Simulation summary

## the aqueous oxidation of the Ge-Ge bond of GeH(GeH3)(OH)-GeH3 (a cluster model of germanium) by H2SO5, 3 further explicit waters, etchant at 1 mol/L, its parts already together, multistep oxidation
r2SCAN-D4/SMD//B3LYP-D4 results
remark: this method missed its lab check; B3LYP-D4 and ωB97M-V disagree, so the saddle may be misplaced; ωB97M-V's barriers for Ge and SiGe are far above those from measured etch rates
Gibbs free energy barrier at 25 °C (largest rise from the reactants or any preceding minimum): 58.0 kJ mol⁻¹
base-10 logarithm of the per-bond Eyring rate in s⁻¹ at 25 °C and a pre-associated etchant concentration of 1 mol L⁻¹: 2.6

## F⁻-induced Si–Si bond scission in the silicon model cluster SiH(SiH3)2–SiH3 in water, cluster-continuum, 1 added explicit waters, etchant at 1 M, addition–elimination via an adduct
ωB97M-V/C-PCM//B3LYP-D4 results
remark: this method missed its lab check; with so few waters the barrier may be far off
Gibbs free energy barrier at 25 °C (largest rise from the reactants or any preceding minimum): 70.1 kJ mol⁻¹
log10 of the pseudo-first-order Eyring rate constant per bond in s⁻¹ at 25 °C and 1 mol/L etchant: 0.5